DFT results

When Pt on Sn's site in rutile SnO2 in P42/mnm (charge 0) is calculated with r2SCAN meta-GGA (remark: such values missed their lab check, which had only other elements), the initial-state Sn 3d binding-energy shift from the perfect crystal (mean over 2 atoms 3.2 Å from the defect's centre) is -0.04 eV and the initial-state Sn 3d binding-energy shift from the perfect crystal (mean over 3 atoms 3.7 Å from the defect's centre) is 0.00 eV.
We ran r2SCAN meta-GGA on a complex of a Sn-site vacancy and H at an interstitial site in alpha-SnO (net charge -1 e) (remark: such values missed their lab check, which had only other elements) and found that its initial-state Sn 3d binding-energy shift from the perfect crystal (mean over 2 atoms 3.1 Å from the defect's centre) is -0.22 eV, its initial-state Sn 3d binding-energy shift from the perfect crystal (one atom 3.4 Å from the defect's centre) is -0.09 eV, its initial-state Sn 3d binding-energy shift from the perfect crystal (mean over 2 atoms 3.6 Å from the defect's centre) is -0.42 eV, its initial-state Sn 3d binding-energy shift from the perfect crystal (mean over 2 atoms 3.8 Å from the defect's centre) is -0.12 eV, its initial-state Sn 3d binding-energy shift from the perfect crystal (one atom 4.2 Å from the defect's centre, the lower in value of 2 sorts there) is -0.39 eV and its initial-state Sn 3d binding-energy shift from the perfect crystal (one atom 4.2 Å from the defect's centre, the higher in value of 2 sorts there) is -0.11 eV.